Crystal & Method & Remark & Reaction enthalpy at 298 K [kJ/mol] \\
\hline
ligand-exchange pathway from RuH3F2 + SiH4 to RuH4F + SiH3F in the gas phase & CCSD(T)//ωB97X-D3(BJ) & not checked against measurements & -146.7 \\